When Bi2IrTe5 (I4/mmm) is calculated with r2SCAN+rVV10, the energy of formation is 0.00 eV/atom.
We ran r2SCAN+rVV10 on SnZn3O5 (#31) and found that its energy of formation is -1.75 eV/atom.
We ran HSE06 hybrid DFT on Cu2LaCaO4 (#51) and found that its energy of formation is -2.01 eV/atom.
When Zr2GaScNaN5 (#160) is calculated with r2SCAN meta-GGA, the energy of formation is -1.50 eV/atom.